interstitial H in amorphous In-Sn-Zn oxide (In:Sn:Zn = 4:1:1)
functional: r²SCAN
remark: a learned potential made the glass; the activation energy is too high, to judge by measurements on In-Ga-Zn oxides
standard deviation over samples of the long-range migration barrier from the deepest site, charge +1: 0.11 eV